formula; symmetry; system; functional; remark; result; experiment
Cu2IrGa; Fm-3m; at 5 GPa; DFT (PBEsol); -; "DOS near E_F (about ±0.2 eV) 0.437 states/eV per atom; mean Fermi velocity ⟨v_F⟩ 6.938 10⁵ m/s"; -
ordered Ta0.5Nb0.5As; Imm2; (100) biaxial strain, ε = +0.8%; MACE-MPA-0+D3(BJ) (machine-learned potential); -; "strain energy 2.205 meV atom⁻¹; average in-plane stress (tensile positive) 2.549 GPa"; -
nickel monoaluminide; R-3m; biaxially strained by +4.5% in the (0001) plane, cell otherwise fixed; DFT (PBEsol); -; "mean NN distance 2.526 Å; distance from aluminum to the closest atom in its first coordination shell 2.526 Å; longest Al–neighbour distance in the first coordination sphere 2.822 Å"; -
In3GaP4; R3m; -2.4% biaxial strain in the (0001) plane; PBEsol+D3(BJ); -; "hole eff. mass (directional harmonic avg.) 0.177 mₑ; strain energy 13.04 meV atom⁻¹; average in-plane stress (tensile positive) -3.783 GPa"; -
ordered In0.5Al1.5BN3; P3m1; using the GaAl3B2N6 cell parameters; DFT (PBE); -; "mean NN distance 1.722 Å; average distance from the In site to its 4 nearest neighbors 2.046 Å"; -
ordered K2LiAs0.5P0.5; Amm2; (001) biaxial strain, ε = -1.5%; DFT (PBE); -; average volume per atom 29.2 Å3/atom; -
TaHfCN; P4/mmm; -; DFT (PBE); -; average volume per atom 11.5 Å3/atom; -
MnVTa2; P2/m; (001) biaxial strain, ε = +2%; SCAN; -; "DOS near E_F (about ±0.2 eV) 0.929 states/eV per atom; mean Fermi velocity ⟨v_F⟩ 3.846 10⁵ m/s"; -
calcium metavanadate; C2/m; -; PBEsol+U; doubtful; average electron effective mass 4.35 mₑ; -
Ni2SiAl; P4/mmm; -; r2SCAN meta-GGA; -; "DOS near E_F (about ±0.2 eV) 0.260 states/eV per atom; mean Fermi velocity ⟨v_F⟩ 8.076 10⁵ m/s"; -
WMo3N4; P2/m; -; PET-MAD-S 1.6 (machine-learned potential); without LO-TO splitting; top zone-centre optical mode 593 1/cm; -
In2AlSb3; P3m1; -; DFT (PBE); -; average volume per atom 34.3 Å3/atom; -
Ge7C; Amm2; -; r2SCAN+D3(BJ); -; DOS near E_F (about ±0.2 eV) 0.095 states/eV per atom; -
ordered Sn0.5Ge0.5C7; P-4m2; -; GFN1-xTB (tight binding); -; average electron effective mass 0.54 mₑ; -
NiIrSi2; Pmc2_1; -; DFT (PBE); -; "a 3.307 Å; b-axis length 5.974 Å; c-axis length 5.427 Å; density ρ 9.511 g/cc; mean NN distance 2.346 Å"; -
InGa5As6; Pmm2; -; PET-OMAD-S (machine-learned potential); -; average volume per atom 23.6 Å3/atom; -
cubic BiBa2SbO6; -; uniaxial [111] strain of -1%; DFT (PBE); -; "hole eff. mass (directional harmonic avg.) 0.694 mₑ; strain energy 0.705 meV atom⁻¹; longitudinal stress in uniaxial tension (+) or compression (−) -1.292 GPa"; -
Ti2N2O; Cmc2_1; -; DFT (PBE); -; "a 10.09 Å; b-axis length 6.052 Å; c-axis length 5.466 Å; density ρ 2.780 g/cc; mean NN distance 1.859 Å"; -
TiSiC2; R3m; -; DFT (PBE); -; formation energy from the elements -0.10 eV per atom; -
ferroelectric lithium niobate; -; biaxially strained by +3% in the (0001) plane, cell otherwise fixed; DFT-LDA; -; calculated direct gap E_g,dir 3.349 eV; unstrained LiNbO3 (R3c): smallest direct gap 4.0 eV (single crystal, 298 K, direct transition)
PbSbAsO6; P-31c; (0001) biaxial strain, ε = +2.4%; DFT (PBEsol); -; calculated direct gap E_g,dir 1.979 eV; -
indium monosulfide; P6_3/mmc; -; r2SCAN+rVV10+SOC; -; "hole eff. mass (directional harmonic avg.) 0.337 mₑ; modulus of rigidity (Hill average) 17.24 GPa; Young's modulus (Voigt–Reuss–Hill average) 43.77 GPa; elastic constant C11 81.64 GPa; elastic constant C12 28.65 GPa"; -
Al8Mn4Tb; I4/mmm; -; DFT (PBE); -; formation energy from the elements -0.35 eV per atom; -
Pb2ZrTiO6; Pmm2; -; r2SCAN meta-GGA; without LO-TO splitting; top zone-centre optical mode 729 1/cm; -